Simulation summary

When Ta₂YLaO₈ (No. 3) (+2% biaxial strain in the (010) plane) is calculated with PBEsol, the distance from Ta to its farthest first-shell neighbor is 2.216 Å and the strain perpendicular to the (010) plane is -1.993 %.

We ran r²SCAN on WMoP2As2 (Cm) (+2% biaxial strain in the (100) plane, other dimensions held) and found that its electronic density of states near the Fermi level (within about 0.2 eV) is 0.183 states/eV per atom, its strain energy is 14.93 meV per atom and its average in-plane stress (σ_xx + σ_yy)/2 (tensile > 0) is 7.335 GPa.

We ran rigid-ion Morse (force field) on ordered Ge₀.₂₅Si₀.₇₅O₂ (No. 5) (at 4 GPa) (remark: without LO-TO splitting) and found that its highest optical phonon frequency at Γ is 1077 cm^-1.

We ran GFN1-xTB (tight binding) on ordered Si₀.₅Ge₀.₅ (No. 156) (-1% uniaxial strain along [0001]) and found that its lowest zone-centre optic mode frequency (negative when imaginary) is 54.39 cm^-1.

When NbOTe (Pmn21) is calculated with PBEsol, the distance from O to its farthest first-shell neighbor is 2.050 Å.

When HfZrW2Nb2 (Imm2) is calculated with SevenNet-0 (machine-learned potential), the volume is 19.5 Å3/atom.

When RuNiSi2 (P21) is calculated with SevenNet-l3i5 (machine-learned potential), the Voigt–Reuss–Hill shear modulus is 62.30 GPa and the VRH-averaged elastic modulus E is 170.4 GPa.

When a sheet of GeSe (+1.5% biaxial strain in its plane) is calculated with LDA, the ionization potential (IP) is 4.67 eV.

We ran PBEsol on MnFe2Sn (P4/mmm) and found that its electronic density of states near the Fermi level (within about 0.4 eV) is 1.009 states/eV per atom, its spin polarisation near the Fermi level is -4.15 % and its max. atomic spin moment m_s is 2.759 μB.

When NiZnPCl (No. 119) is calculated with PBE, the volume is 17.1 Å3/atom.

When a two-dimensional crystal of InGe₂SbS₅ is calculated with LDA, the average electron effective mass is 0.23 m_e.

We ran r²SCAN on willemite-II Si₃N₄ (-1.5% biaxial strain in the (001) plane, other dimensions held) and found that its computed E_gap is 4.75 eV. In the lab, unstrained Si3N4 (amorphous) shows a band gap of 5.0 eV (298 K).

We ran MACE-MPA-0+D3(BJ) (machine-learned potential) on HfSi₃O₈ (No. 12) and found that its volume is 8.9 Å3/atom.

We ran PBE on BiSbO₄ (No. 115) (at 8 GPa) (remark: doubtful) and found that its electronic density of states near the Fermi level (within about 0.2 eV) is 0.184 states/eV per atom.

When MoTaS₂Se₂ (No. 156) is calculated with LDA+SOC, the density of states at the Fermi level is 0.446 states/eV per atom.

We ran PBE on TaZrN₂ (No. 164) and found that its lowest zone-centre optic mode frequency (negative when imaginary) is 139.2 cm^-1.

When TiPbO₂S (No. 123) is calculated with PBE, the lattice parameter a is 3.969 Å, the c lattice constant is 4.988 Å, the crystal density is 6.742 g/cm3 and the mean nearest-neighbor separation is 2.251 Å.

We ran PBE on GeC7 (P-43m) (-0.5% biaxial strain in the (001) plane) and found that its harmonic mean of the directional hole effective masses is 0.349 m_e, its strain energy is 1.240 meV per atom and its average in-plane stress (σ_xx + σ_yy)/2 (tensile > 0) is -3.854 GPa.

We ran optB86b-vdW on NbBiPb₂O₆ (No. 38) (-3% biaxial strain in the (010) plane, other dimensions held) and found that its average electron effective mass is 0.54 m_e.

We ran PBEsol on FeMnAs (No. 129) (+3% uniaxial strain along [110]) and found that its electronic density of states near the Fermi level (within about 0.4 eV) is 0.759 states/eV per atom and its max. atomic spin moment m_s is 3.207 μB. In experiments on unstrained FeMnAs (Cu2Sb type, P4/nmm), the ordered moment is 3.6 μB (for Mn, M(II) site, mainly Mn).

When SiO2 (Fd-3m) (+1.2% uniaxial strain along [001]) is calculated with B3LYP, the computed E_gap is 7.32 eV. In the lab, unstrained SiO2 (phase not stated) shows a band gap of 9.0 eV (300 K).

When Sn2S3Se (Imm2) (+1.5% biaxial strain in the (001) plane) is calculated with HSE06@PBE, the computed E_gap is 1.50 eV.

We ran PBE on VTiO₄ (No. 26) and found that its electronic density of states near the Fermi level (within about 0.4 eV) is 0.223 states/eV per atom, its spin polarisation near the Fermi level is 76.39 % and its max. atomic spin moment m_s is 1.004 μB.

When AlNi₂As (No. 26) is calculated with LDA, the computed E_gap is 0.00 eV.